First-principles data

With SCAN+rVV10, we obtain for rhombohedral As₂O₃ (No. 160) a calculated band gap of 3.33 eV. When As2O3 (monoclinic, P21/c) is measured, the band gap is 4.0 eV.